In2CTe(11-20) slab (R3m, No. 160), 8.0 Å thin film / PBE+D3(BJ) (remark: doubtful: it includes the strain energy of another functional's geometry) / E_surf: 0.63 J m⁻²